crystal & case & theory & remark & result \\
\hline
glassy phosphosilicate network of composition Si32P4O74 with 0.125 P atoms per Si & reaction P=O + NH3 → P(NH2)-OH of one molecule with one P=O bond, one site chosen for a low-lying TS, bond length 1.45 Å, attacked P neighbors: 4 O, double-bond O neighbors: 1 P & r2SCAN+rVV10 & not checked against measurements; the glass is a bond-switching model; other bonds change too & ΔE(free molecule + empty glass → pre-reaction complex) -0.52 eV \\
metal-insulator-metal stack (amorphous HfO2, TiN(001) electrodes, O excess of 5.2 atoms/nm²) & O atom (bonded to 3 Hf at 2.13 to 2.18 Å and 1 La at 3.04 Å; bonded to the added La; 4.8 Å into the amorphous HfO2 from the electrode's outer plane) at La on Hf's site (2.9 Å into the amorphous HfO2 from the electrode's outer plane) in a stack & r²SCAN & one small model of the interface; the stack has a lower, rebuilt form; includes a wider rearrangement of the stack; atoms move off their sites & ground-state atoms-in-molecules (AIM) charge on O -1.39 e; core-hole-induced increase in on-site electron occupation for bands within about 1 eV of E_F 0.00 \\
a-HfO2 with an OH site density of 6.7 sites/nm² & reaction O-H* + GeH4 → O-GeH3* + H2, 1.19 nm² slab cell, gas phase at 10 Pa & transition-state theory on rev-vdW-DF2//r2SCAN+rVV10 & this method missed its lab check on sticking probabilities; one patch of a glass that a learned potential made & log10 of the site-normalized net reaction rate in s⁻¹ at 150 °C, with competing channels neglected -14.2; log10 of the site-normalized net reaction rate in s⁻¹ at 250 °C, with competing channels neglected -11.4; log10 of the site-normalized net reaction rate in s⁻¹ at 350 °C, with competing channels neglected -9.4; log10 of the site-normalized net reaction rate in s⁻¹ at 450 °C, with competing channels neglected -8.0 \\
H-terminated Si(111) (one H per top-layer Si atom) & Xe atom (no bond to the surface) of reacted XeF2 (split into Xe (with no bond to the surface), F (on Si) and HF (with H from the slab, with no bond to the surface)), at a coverage of 0.87/nm² & r2SCAN ΔSCF on r2SCAN+rVV10 geometries & its lab check passed, but had no case like this; other products may be lower & Xe 3d5/2 binding energy (referenced to the vacuum level of the adsorbate-free surface, calibrated to one measured line) 675.15 eV \\
Co(0001) with adsorbed N2O & - & rev-vdW-DF2 & this method missed its lab check; some starts fell apart, so it may be short-lived & chemisorption or physisorption energy (negative if bound) -0.82 eV; E_form (ref. NH3(g), H2O(g), H2(g)) 3.57 eV \\
the gas-phase insertion TiF4 + SiCl2 → Ti(SiCl2F)F3 & - & transition-state theory with Eckart tunneling on ωB97M-V//ωB97X-D3(BJ) & this method missed its lab check on rates; a lower saddle may exist; may be far slower at low pressure & decadic logarithm of the fraction of reactive collisions in the infinite-pressure limit at 100 °C -5.7; decadic logarithm of the fraction of reactive collisions in the infinite-pressure limit at 200 °C -5.5; decadic logarithm of the fraction of reactive collisions in the infinite-pressure limit at 300 °C -5.4; decadic logarithm of the fraction of reactive collisions in the infinite-pressure limit at 400 °C -5.3 \\
dried amorphous SiO2, with strained, exposed Si and 1.4 free OH per nm² & band of the antisymmetric Hf-Cl stretch of Cl bonded to Hf (2 modes per cell) at the reacting site after the step O-H* + HfCl4 → O-HfCl3* + HCl, 1.5 nm² cell & PBEsol & one small patch, and a learned potential made the glass; the product may have lower forms & d_avg of the bonds involved in the stretching mode 2.307 Å \\
reaction MoO2(acac)2* → MoO2(CH3C(O)CC(CH3)O)(acac)* + H* on Mo(110) & acac: acetylacetonate & harmonic transition-state theory on RPBE//rev-vdW-DF2 & - & log10 of the rate constant of the forward reaction in s⁻¹ at 200 °C 6.6; log10 of the rate constant of the forward reaction in s⁻¹ at 300 °C 7.7; log10 of the rate constant of the forward reaction in s⁻¹ at 400 °C 8.5; log10 of the reactive sticking coefficient at 300 °C 0.0 \\